Formula, System, Theory, Remark, Result
adlayer of NO on Al-terminated D023-ZrAl₃(110), A = 1.47 nm², rev-vdW-DF2, not checked against measurements; the surface itself rearranges; at best metastable in rev-vdW-DF2; lies above a mixture of thinner and denser layers in rev-vdW-DF2, average adsorption energy per adsorbate at a coverage of 6.8 nm⁻² (negative if bound) -2.61 eV
adsorbate layer of CH₃ on Ni₂Al₃(10-11) with Al termination, A = 1.21 nm², rev-vdW-DF2, not checked against measurements, average adsorption energy per adsorbate at a coverage of 0.8 nm⁻² (negative if bound) -2.63 eV; average adsorption energy per adsorbate at a coverage of 4.1 nm⁻² (negative if bound) -2.56 eV; average adsorption energy per adsorbate at a coverage of 5.8 nm⁻² (negative if bound) -2.45 eV; average adsorption energy per adsorbate at a coverage of 8.3 nm⁻² (negative if bound) -2.33 eV; average adsorption energy per adsorbate at a coverage of 9.1 nm⁻² (negative if bound) -2.16 eV; average adsorption energy per adsorbate at a coverage of 9.9 nm⁻² (negative if bound) -2.03 eV
an adlayer of cod on Ir(100), "1.86 nm² cell, cod: 1,5-cyclooctadiene", rev-vdW-DF2, "not checked against measurements; a forced packing, past saturation", average adsorption energy per adsorbate at a coverage of 3.8 nm⁻² (negative if bound) -1.47 eV; average adsorption energy per adsorbate at a coverage of 4.3 nm⁻² (negative if bound) -0.75 eV
P(CH₃)₃ adlayer on the Al/Cu-terminated (101) surface of θ-CuAl₂, A = 1.41 nm², r2SCAN+rVV10//rev-vdW-DF2, "not checked against measurements; the surface itself rearranges; at best metastable in rev-vdW-DF2; a forced packing, past saturation", average adsorption energy per adsorbate at a coverage of 4.3 nm⁻² (negative if bound) -0.39 eV